Computed values

1. amorphous SiO₂ film surface with an areal OH density of 4.1/nm², reaction O-H* + MoCp2H2 → O-MoH(C5H5)2* + H2 (MoCp2H2 = bis(cyclopentadienyl)dihydridomolybdenum) at a full inhibitor layer of bis(dimethylamino)dimethylsilane (bound by SiMe2(NMe2)2 + H* → SiC4H12N* + C2H7N; 2.1 per nm²), less one molecule per cell,, 1.45 nm² cell, gas at 10 Pa: transition-state theory on rev-vdW-DF2//r2SCAN+rVV10 (remark: not checked against measurements; a spectator ligand has slipped on or left its metal; includes a rearrangement of the surface; one patch of a glass that a learned potential made; the reference layer relaxed to a lower form; the slab has a lower form; with estimated vibrations) Arrhenius activation energy at 250 °C, relative to the adsorbed state 2.58 eV, decadic logarithm of the rate coefficient in s⁻¹ for reaction out of the adsorbed state at 250 °C -12.2, log10(k_rev/s⁻¹) at 250 °C -9.7, decadic logarithm of the reaction probability per incident molecule at 250 °C -23.7